Computed values

DFT-r2SCAN predicts that Tc3Pd (space group P63/mmc) has a volume of 14.3 Å³/atom.

DFT-HSE06 gives triclinic La₆SnO₁₂ (space group P-1, No. 2) a sizes of the largest moments within atomic spheres (O) of 0.47 μB.